DFT results

Compound & Symmetry & Method & Mixing enthalpy with respect to Fmmm W2Mo and Fmmm Ta2Mo [meV atom⁻¹] \\
\hline
orthorhombic TaWMo & Cmmm & EAM (force field) & -1.874 \\